Compound  Space group  Case  Functional  Remark  Result
O-deficient site (V_O) with added H close to the a-Al2O3/a-SiO2 interface  -  distance from interface 1 into the amorphous Al2O3: 2.1 Å  hybrid DFT (HSE06)  one site in one model; an unsure charge correction; a lower structure may be missing; the passivant doesn't stay bonded at the defect; its depth differs with its charge; not checked against measurements  dissociation energy for release of a free H atom, defect charge q = +2 in both initial and final states 0.36 eV; binding energy with respect to atomic H (positive = exothermic binding) at EF = EV of amorphous Al2O3 3.97 eV
hafnon (hafnium silicate)  -  Sn on the Hf site, charge +1, spin 1/2, about C1 symmetry, nucleus: Si with 4 O at 1.60 to 1.66 Å, 1.66 Å from the atom with the most spin  DD-PBE0 on HSE06 geometries  the isotropic part lacks core polarization  ²⁹Si isotropic hyperfine coupling constant 22.0 MHz; ²⁹Si anisotropic hyperfine parameter b (with A∥ = a + 2b) -0.89 MHz
amorphous In-Zn oxide (In:Zn = 1:3)  -  O atom (bonded to 2 In and 2 Zn; 1.93 Å from the defect) at interstitial H (charge -1; as a hydroxyl; nearest metals Zn at 2.5 Å, Zn at 2.6 Å, Zn at 2.7 Å, Zn at 2.7 Å and Zn at 2.8 Å)  HSE06 on r2SCAN geometries  such values missed their lab check; a learned potential made the glass; it may ionize in a larger cell; metals trap two of the electrons, and in HSE06 such forms are almost never as stable as charge +1; includes a lasting rearrangement of the glass  C_Q(¹⁷O) 3.32 MHz
reaction Ir(MeCp)* → Ir* + (MeCp)* on Ir(100)  -  -  r2SCAN+rVV10//rev-vdW-DF2  the same calculation in rev-vdW-DF2 missed its lab check  energy barrier for the surface reaction from the adsorbed initial state 1.50 eV
substitutional W on a Ti site at the C54 TiSi2(001)/bcc Ta(110) coincidence interface  -  substituting on the most compressed Ti site, one solute atom per 1.18 nm², matched at 6:15 surface cells, rotated by 10.7°, Ta strained by 1.6% and 0.2%, with a the shortest axis and c the longest  DFT (r2SCAN)  not checked against measurements; an idealized interface, with no sites tried inside the Ta  bulk-to-segregation-site energy difference for the solute, substitutional in bulk TiSi2 as reference (negative = exothermic segregation) 0.08 eV
Si dangling bond (backed by three O) with added F near the interface of SiO2 on Si0.5Ge0.5(001) strained to Si  -  distance from interface 2 into the amorphous SiO2: 3.2 Å  DFT (r2SCAN)  one site in one model; the site was built around H, so may be tight; a lower structure may be missing; not checked against measurements  energy of reaction for passivation, with the atomic chemical potential fixed by F2 molecules and EF at the centre of the Si0.5Ge0.5 band gap (negative if energy is released) -6.18 eV; passivation energy E_pass (HF in, 1/2 H2 out, negative = exothermic) at midgap Fermi level of Si0.5Ge0.5 -3.36 eV
SiH2I2* → SiHI2* + H* step on a CoSi(100) slab with Co/Si termination and 0.6 iPr-dad per nm² already adsorbed  -  1.56 nm² cell, iPr-dad: 1,4-diisopropyl-1,4-diazabutadiene  harmonic transition-state theory on optB88-vdW//rev-vdW-DF2  the same calculation in rev-vdW-DF2 missed its lab check on clean surfaces' barriers  log10 γ (reaction probability per gas-phase collision with the surface, no blocking by the layer, 300 °C) 0.0
the reaction RuOF4* → RuOF3* + F* on Ru(0001) precovered with 13.8 Al per nm²  -  1.02 nm² cell  harmonic transition-state theory on optB88-vdW//rev-vdW-DF2  the same calculation in rev-vdW-DF2 missed its lab check on clean surfaces' barriers; an adsorbed state may be short-lived; it may split as it lands; may be too fast, as any rise to the separated fragments isn't counted; further bonds break past the saddle  decadic logarithm of the forward rate coefficient in s⁻¹ at 200 °C 10.6; decadic logarithm of the forward rate coefficient in s⁻¹ at 300 °C 11.0; decadic logarithm of the forward rate coefficient in s⁻¹ at 400 °C 11.2
otherwise clean Si0.5Ge0.5(001)-(2×1) coherently strained to Si (−2.0% strain)  -  reaction BCl2* → BCl* + Cl* (decomposition of an adsorbed fragment; the group's Cl moves to a surface Si atom that is two bonds from its site, and its B atom bonds to a surface Ge atom that is two bonds from its site) at the two atoms of one dimer (Si-BCl2 and Si-Cl), 2.36 nm² supercell  HSE06-D3(BJ)//r2SCAN+rVV10  not checked against measurements; one random arrangement of the alloy  E_rxn to the product, at the best site located -0.06 eV
Cu diffusion along the coincidence interface of Ru(0001) with TiN(001)  -  16:11 supercell match, relative rotation 4.3°, with the strain (3.1% and -0.2%) applied to TiN  DFT (PBEsol)  the same calculation in r2SCAN missed its lab check; an idealized interface  Q = E_f + Em along [2-1-10] (E_f = 0 if no defect must form) 3.59 eV; Q = E_f + Em along [01-10] (E_f = 0 if no defect must form) 3.59 eV; change in diffusion activation energy from bulk to boundary (direction of lowest activation energy) -1.43 eV; difference between grain-boundary and bulk activation energies plus segregation energy (lowest-barrier direction) -2.82 eV
OH-terminated amorphous HfO2 (6.7 OH nm⁻²)  -  Cl atom (bonded to Nb; Cl-Nb 2.32 Å; one of 3 alike) of intact adsorbed NbCl5, adsorbed at an areal density of 0.84/nm²  r2SCAN ΔSCF on r2SCAN+rVV10 geometries  its lab check passed, but had no case like this; one small patch, and a learned potential made the glass; a bond of the surface opens  Cl 2p3/2 BE (vs. E_vac of the adsorbate-free surface, one-point calibration to experiment) 202.74 eV
Zr–N bond scission in ZrF3-NH2 (oxidized Zr nitride surface cluster) by aqueous H2O2 with retention of the O–O bond  -  3 additional explicit water molecules, 1 M etchant, pathway in which the metal first binds the incoming group  ωB97M-V/C-PCM//B3LYP-D4  this method missed its lab check; includes the metal's uptake of water; the metal may hold too few waters  ΔG(separated reactants → reactant complex) at 25 °C -170.2 kJ/mol; first transition-state free energy referenced to the reactants at infinite separation (zirconium–oxygen bond formation, 25 °C) -154.2 kJ/mol; ΔG of the first intermediate (bond unbroken, new non-aqua ligand on the metal) vs. separated reactants at 25 °C -155.7 kJ/mol; free energy of the second transition state (3 hydrogen transfers) with respect to the isolated reactants at 25 °C -133.0 kJ/mol; free energy of intermediate 2, with the bond unbroken and a new non-aqua ligand on the metal centre, relative to the isolated reactants at 25 °C -184.8 kJ/mol; ΔG(TS3, Zr–N cleavage) vs. separated reactants at 25 °C -138.4 kJ/mol
reaction Ni(tmeda)(C2H4)Cl* → Ni(tmeda)Cl* + C2H4* on Al-terminated NiAl(100)  -  tmeda: tetramethylethylenediamine  r2SCAN+rVV10//rev-vdW-DF2  this method puts whole depositions too far uphill; a bond is so stretched that an adsorbate may be little more than its pieces  reaction energy with each species adsorbed separately -1.93 eV
sinoite (disilicon dinitride oxide)  -  Sc on the Si site, charge +1, spin 1, about C1 symmetry, nucleus: Si with 1 O at 1.61 Å and 3 N at 1.71 to 1.76 Å, 1.76 Å from the atom with the most spin  hybrid DFT (HSE06)  the isotropic part lacks core polarization  ²⁹Si isotropic hyperfine coupling constant 12.3 MHz; ²⁹Si anisotropic hyperfine parameter b (with A∥ = a + 2b) -0.20 MHz
α-cristobalite SiO2(101) with 4.9 F per nm²  -  ligand transfer F* + PCl3 → Cl* + PFCl2, which hands Cl to a top Si atom (originally bonded to 3 O and 1 F), 1.63 nm² cell  ωB97M-V//r2SCAN+rVV10 with a CCSD(T) cluster correction  r2SCAN+rVV10 missed its lab check on barriers  intrinsic activation energy (relative to the adsorbed reactant) 2.46 eV; transition-state energy relative to the separated reactants 2.11 eV; Ea,rev (from the adsorbed products) 2.09 eV; highest overall barrier between any state and a later state, with the desorption step counted 2.46 eV
amorphous Al3O3N network  -  reaction Al-N + NH3 → Al-NH2 + H-N of one molecule with one Al-N bond, at one 1.88 Å bond picked for a low transition state and for a low product, with the attacked Al bonded to 4 O and 1 N, and the leaving N to 4 Al at angles of 89°, 109° and 110° to the bond  r2SCAN on r2SCAN+rVV10 geometries  not checked against measurements; a learned potential made the glass; other bonds change too; the search is unsure in glasses with a metal  insertion energy of the intact molecule from the gas phase to a site beside the bond in the empty glass 0.70 eV
dissociation step *Al(CH3)3 → *Al(CH3)2 + *CH3 on Cl/Mo(110) with 5.3 Cl atoms per nm² already on the surface  -  supercell area of 1.12 nm²  harmonic transition-state theory on rev-vdW-DF2  this method missed its lab check on clean surfaces' barriers; the layer rearranges into a higher form than its reference, and a lower one may exist; may be too fast, as any rise to the separated fragments isn't counted  log10 γ (reaction probability per gas-phase collision with the surface, no blocking by the layer, 300 °C) 0.0
HfZrO4  Pc  Sc on Hf's site next to Ti on Hf's site, polar orthorhombic phase, Hf and Zr in alternate (001) planes, charge -1  DFT (r2SCAN)  such values missed their lab check  initial-state O 1s ΔBE referenced to the defect-free host (1 atom, distance to defect center 4.0 Å, algebraic minimum over 2 nonequivalent sites at that distance) -0.32 eV; initial-state O 1s core-level binding energy shift relative to the pristine crystal for an atom 4.0 Å from the defect center (higher value of 2 inequivalent site types at that distance) -0.21 eV
amorphous Ta2O5 network  -  reaction Ta-O + HBr → Ta-Br + H-O of one molecule with one Ta-O bond, before the molecule arrives at one representative 1.9 Å Ta–O bond, attacked Ta coordinated by 6 O, leaving O by 3 Ta at 125° and 140° to that bond  r2SCAN+rVV10  a learned potential made the glass  Bader charge on Ta at the site of attack 2.97 e; AIM charge on the departing oxygen atom -1.21 e
one F atom on free-standing monolayer h-BN with a Stone–Wales defect  -  relaxed defect has inequivalent sides, one taken as the top  transition-state theory on RPBE-D3(0) on r2SCAN+rVV10 geometries  not checked against measurements; bonds of the sheet break open; the atom heals the defect; rough, by a factor of ten or more; no tunnelling  log10 of the rate of crossing the barrier through the sheet in s⁻¹, from where it lands from above, 25 °C -49.3; log10 of the rate of crossing the barrier through the sheet in s⁻¹, from where it lands from above, 400 °C -14.9
bulk AlSb (F-43m) in which Se substitutes for 6.25% of the Sb (N_Se = 1.1×10²¹ cm⁻³)  -  neutral dopant repeated periodically, cell clamped at the dopant-free r2SCAN+rVV10 lattice, SO coupling ignored  DFT (r2SCAN)  not checked against measurements; the sampled k-points may miss some valleys  Fermi energy above the conduction band edge for jellium doping of the pure host to the same electron density 0.276 eV
amorphous In-Ga-Zn oxide (In:Ga:Zn = 2:3:1)  -  In atom (bonded to 5 O; 3.22 Å from the defect) at an O vacancy (charge 0; the missing O was bonded to 1 In and 2 Ga; nearest metals Ga at 1.7 Å, Ga at 1.8 Å, In at 2.6 Å, In at 3.2 Å and Zn at 3.5 Å)  HSE06 on r2SCAN geometries  such values missed their lab check, which had only other elements; a learned potential made the glass  ¹¹⁵In nuclear quadrupole coupling constant (C_Q) 137 MHz
Hf0.5Zr0.5O2 (monoclinic, P21/c)  -  polar-phase (101) in-plane lattice, ε∥ = -3%, this phase in its lowest-energy epitaxial orientation, single quasirandom Hf16Zr16O64 supercell  DFT (PBEsol)  not checked against measurements; the monoclinic phase is strongly distorted  ΔE vs. polar Pca21 film -13.1 meV per formula unit
first transition state in the aqueous cleavage of the Si-Si bond of Si(OH)2-Si on an edge of a ten-atom cage cut from silicon and capped with H, as on a (100) face (a cluster model of silicon) by water (helped by NH3)  -  3 further explicit waters, etchant at 1 mol/L, associative path; at this point: Si-O forms and H transfer  ωB97M-V/SMD//B3LYP-D4  -  Si–Si(leaving group) Wiberg bond index 0.84; intrinsic atomic orbital (IAO) charge on the Si center 1.25 e; intrinsic atomic orbital (IAO) charge of the departing silicon -0.08 e; Si-O Wiberg bond order (forming bond) 0.41